DFT results

We ran r²SCAN on ZrO2 in the monoclinic P21/c phase with cation-site fractions of 12.5% Y and 6.25% Si and a compensating O-site vacancy fraction of 3.12% (stress-free, Zr26Y4Si2O62 SQS supercell, one configuration) (remark: not checked against measurements; the monoclinic phase is strongly distorted) and found that its shortest cell edge in the pseudocubic setting is 5.191 Å, its intermediate pseudocubic lattice parameter is 5.211 Å and its longest pseudocubic lattice constant is 5.398 Å. We ran GGA-PBEsol on Ba-doped tetragonal (P42/nmc) HfO2 with Ba on 6.25% of cation sites and compensating vacancies on 3.12% of O sites (polar-phase (001) in-plane lattice, ε∥ = +2%, this phase in its lowest-energy epitaxial orientation, single quasirandom Hf30Ba2O62 supercell) (remark: not checked against measurements; the tetragonal cell is distorted, and is tetragonal only on average) and found that its shortest cell edge in the pseudocubic setting is 5.046 Å, its intermediate pseudocubic lattice parameter is 5.117 Å and its longest pseudocubic lattice constant is 5.379 Å. We ran r²SCAN on antipolar orthorhombic ZrO2 (Pbca) with 12.5% of the cations replaced by Y and 6.25% of the anions by F (stress-free, Zr28Y4O60F4 SQS supercell, one configuration) (remark: not checked against measurements) and found that its shortest cell edge in the pseudocubic setting is 5.097 Å, its intermediate pseudocubic lattice parameter is 5.152 Å and its longest pseudocubic lattice constant is 5.294 Å. We ran GGA-PBEsol on Hf0.5Zr0.5O2 in the monoclinic P21/c phase with cation-site fractions of 6.25% Gd and 6.25% Ga and a compensating O-site vacancy fraction of 3.12% (stress-free, Hf14Zr14Gd2Ga2O62 SQS supercell, one configuration) (remark: not checked against measurements) and found that its shortest cell edge in the pseudocubic setting is 5.136 Å, its intermediate pseudocubic lattice parameter is 5.178 Å and its longest pseudocubic lattice constant is 5.300 Å. When antipolar orthorhombic (Pbca) Hf0.5Zr0.5O2 with Si on 6.25% of the cation sites (clamped to the polar phase's (001) plane at 0% biaxial strain, in its own lowest orientation, one quasi-random Hf15Zr15Si2O64 cell) is calculated with r2SCAN+rVV10 (remark: not checked against measurements), the shortest cell edge in the pseudocubic setting is 5.023 Å, the intermediate pseudocubic lattice parameter is 5.045 Å and the longest pseudocubic lattice constant is 5.294 Å. When t-ZrO2 (space group P42/nmc) with 12.5% Ce placed in adjacent cation planes in turn, the planes perpendicular to c of the polar phase (Zr28Ce4O64 supercell, zero stress) is calculated with r²SCAN, the shortest cell edge in the pseudocubic setting is 5.138 Å, the intermediate pseudocubic lattice parameter is 5.143 Å and the longest pseudocubic lattice constant is 5.261 Å. When tetragonal (P42/nmc) Hf0.5Zr0.5O2 with Ba on 6.25% of the cation sites and compensating vacancies on 3.12% of the O sites (clamped to the polar phase's (001) plane at -2% biaxial strain, in its own lowest orientation, one quasi-random Hf15Zr15Ba2O62 cell) is calculated with r²SCAN (remark: not checked against measurements; the tetragonal cell is distorted, and is tetragonal only on average), the shortest cell edge in the pseudocubic setting is 4.950 Å, the intermediate pseudocubic lattice parameter is 5.206 Å and the longest pseudocubic lattice constant is 5.267 Å. We ran r²SCAN on monoclinic (P21/c) ZrO2 with Y on 12.5% of the cation sites and compensating vacancies on 3.12% of the O sites (clamped to the polar phase's (001) plane at +2% biaxial strain, in its own lowest orientation, one quasi-random Zr28Y4O62 cell) (remark: not checked against measurements) and found that its shortest cell edge in the pseudocubic setting is 5.198 Å, its intermediate pseudocubic lattice parameter is 5.215 Å and its longest pseudocubic lattice constant is 5.404 Å. We ran r2SCAN+rVV10 on the tetragonal polymorph of ZrO2 (P42/nmc) with silicon replacing 6.25% of the host cations (polar-phase (111) in-plane lattice, ε∥ = -3%, this phase in its lowest-energy epitaxial orientation, single quasirandom Zr30Si2O64 supercell) (remark: not checked against measurements; the tetragonal cell is distorted, and is tetragonal only on average) and found that its shortest cell edge in the pseudocubic setting is 5.047 Å, its intermediate pseudocubic lattice parameter is 5.052 Å and its longest pseudocubic lattice constant is 5.244 Å. When the antipolar Pbca phase of ZrO2 with Cr substituted on 12.5% of the cation sites and 3.12% of the O sites vacant for charge compensation (stress-free, Zr28Cr4O62 SQS supercell, one configuration) is calculated with GGA-PBEsol (remark: not checked against measurements), the shortest cell edge in the pseudocubic setting is 5.015 Å, the intermediate pseudocubic lattice parameter is 5.036 Å and the longest pseudocubic lattice constant is 5.193 Å. We ran r²SCAN on Ce-doped monoclinic HfO2 (P21/c) with 6.25% of cation sites substituted (polar-phase (111) in-plane lattice, ε∥ = +2%, this phase in its lowest-energy epitaxial orientation, single quasirandom Hf30Ce2O64 supercell) (remark: not checked against measurements) and found that its shortest cell edge in the pseudocubic setting is 4.979 Å, its intermediate pseudocubic lattice parameter is 5.139 Å and its longest pseudocubic lattice constant is 5.334 Å. We ran r²SCAN on ZrO2:Nd (12.5 cat%) in the monoclinic P21/c phase with compensating V_O on 3.12% of sites (stress-free, Zr28Nd4O62 SQS supercell, one configuration) (remark: not checked against measurements) and found that its shortest cell edge in the pseudocubic setting is 5.216 Å, its intermediate pseudocubic lattice parameter is 5.268 Å and its longest pseudocubic lattice constant is 5.372 Å.